Simulation summary

Compound	Symmetry	Theory	Mass per unit volume [g/cm^3]	Mean NN distance [Å]	a [Å]	Unit-cell edge length b [Å]	c-axis lattice parameter [Å]	⟨d⟩ from the Hf site to its 6 NNs [Å]
WHfO4	Cmmm	PBE	9.643	2.042	6.830	6.993	3.074	2.092